4H-SiC (P63mc) with Mn on 6.25% of the Si sites (3.0×10²¹ cm⁻³), periodic array of neutral dopants, site beside 4 C (quasi-cubic), at the undoped r2SCAN lattice, site symmetry 3m, no spin-orbit coupling by r2SCAN meta-GGA (remark: not checked against measurements; another form is close in energy, and other methods may prefer it) -> shift of the lowest majority-spin VBM-derived level upon doping -0.180 eV, spectral weight carried by the lowest level split from the top of the valence band, for majority spin 74 %, shift of the second-lowest majority-spin VBM-derived level upon doping 1.914 eV, spectral weight of the second-lowest majority-spin level derived from the valence-band edge 10 %
SiGe (F-43m) with Cd on 3.12% of the Si sites (7.3×10²⁰ cm⁻³), ordered alloy, periodic array of neutral dopants, at the undoped r2SCAN lattice, no spin-orbit coupling by HSE06 on r2SCAN geometries (remark: not checked against measurements; its carriers are neither clearly free nor bound; the valence band edge is ill-defined) -> minority-spin VB edge shift (doped − undoped), lowest split level -0.436 eV, spectral weight of the lowest minority-spin level formed by the splitting of the top of the valence band 42 %, doping-induced shift of the second-lowest level of the split valence band edge (minority spin) 0.596 eV, spectral weight of the second-lowest minority-spin level derived from the valence-band edge 56 %
ZnSe:P (F-43m, N_P = 3.4×10²⁰ cm⁻³, 1.56% of Se sites), regularly spaced neutral dopants, constrained to the pristine r2SCAN cell, no SO coupling by TASK on r2SCAN geometries (remark: not checked against measurements) -> doping shift ΔEv of the lowest-energy component of the split VB edge -0.240 eV, spectral weight of the lowest VBM-derived level 18 %, Ev(doped) − Ev(undoped) for the second-lowest sublevel of the split edge 0.101 eV, spectral weight of the second-lowest VBM-derived level 81 %
cadmium-doped Si3Ge (P-4m2) containing 7.5×10²⁰ cm⁻³ of substitutional Cd_Ge (6.25% of that sublattice), ordered alloy phase, periodic dopants in the neutral charge state, undoped r2SCAN lattice vectors, spin-orbit effects omitted by HSE06 on r2SCAN geometries (remark: not checked against measurements; its carriers are neither clearly free nor bound; the valence band edge is ill-defined) -> minority-spin VB edge shift (doped − undoped), lowest split level -0.496 eV, spectral weight of the lowest minority-spin level formed by the splitting of the top of the valence band 37 %, doping-induced shift of the second-lowest level of the split valence band edge (minority spin) 0.536 eV, spectral weight of the second-lowest minority-spin level derived from the valence-band edge 61 %